First-principles data

trigonal ordered PtTe1.75S0.25 (P3m1) by DFT-LDA (remark: doubtful: it includes the strain energy of another functional's geometry) -> mixing enthalpy with respect to P-3m1 PtS2 and P-3m1 PtTe2 28.95 meV/atom
trigonal ordered PtTe0.5S1.5 (P-3m1) by DFT-LDA (remark: doubtful: it includes the strain energy of another functional's geometry) -> mixing enthalpy with respect to P-3m1 PtS2 and P-3m1 PtTe2 35.39 meV/atom